Simulation summary

PBEsol gives rhombohedral LaY3O6 in R3 (biaxial ε∥ = +1.2%, (0001) plane) (remark: doubtful) a harmonic mean of the directional hole effective masses of 1.944 mₑ.